formula; space group; case; theory; result
SrPbSTe; R3m; -; MACE-MPA-0 (machine-learned potential); volume per atom 32.1 Å³ per atom
Cd2SeTe (010) surface; Cm, monoclinic; 4.5 Å thick; r2SCAN meta-GGA; electron affinity χ 3.38 eV
Ta2Co; I4/mcm, tetragonal; Ta-site W (W_Ta), 1-in-16 replacement; HSE06 hybrid DFT; mean density of states in a window of roughly ±0.4 eV centred on E_F 0.648 states/eV per atom
Y4Pd3Cu; Pmm2; neutral Pd interstitial, 32-atom cell; DFT-LDA; mean density of states in a window of roughly ±0.4 eV centred on E_F 0.673 states/eV per atom
Au2In3; P-3m1, trigonal; -; DFT (PBEsol); bulk modulus B_0 70 GPa
Sc2Co3Ga (10-10) surface; P6_3/mmc, hexagonal; 12.9 Å thick; r²SCAN+rVV10; workfunction 3.63 eV
TiAgAl2; P4/mmm, tetragonal; neutral Ti on the Al site (Ti_Al), 32 atoms per supercell; HSE06 hybrid DFT; mean density of states in a window of roughly ±0.4 eV centred on E_F 0.381 states/eV per atom
Ge2BiSb3Te8; Pm, monoclinic; nanosheet, 1L; rev-vdW-DF2; calculated direct band gap 0.566 eV